formula	space group	case	functional	remark	result
gas-phase ion-pair formation e⁻ + IrMe(CO) → Ir(CO)⁺ + CH3⁻ + e⁻	-	-	CCSD(T)//ωB97X-D3(BJ)	not checked against measurements; includes a large, rough spin-orbit shift	thermodynamic threshold (T = 0 K) 11.02 eV
free-standing monolayer InSe with one Se vacancy in the upper face	-	in a periodic sheet of 63 atoms	HSE06+rVV10 on r2SCAN+rVV10 geometries	-	highest filled level relative to the vacuum (upper face) -6.11 eV; lowest empty level relative to the vacuum (upper face) -4.07 eV
dissociation of adsorbed HF into adsorbed F and H on Rh(111)	-	-	r2SCAN+rVV10//rev-vdW-DF2	not checked against measurements; the slab's lower magnetic state isn't used	energy of reaction with all species adsorbed separately -0.47 eV
Ir	Fm-3m	Ti-N pair (Ti on Ir's site and interstitial N), 108-site supercell, 4.22 Å apart, sharing 1 host neighbour, N beside 4 Ir	r2SCAN meta-GGA	-	excess relaxation volume of the pair over the two separated defects combined -0.1 Å3; largest shift in position of any host atom 0.26 Å; Ti Bader charge 1.58 e; shortest Ti-Ir interatomic distance 2.56 Å; off-centre shift of titanium relative to its lattice site 0.04 Å; N Bader charge -0.85 e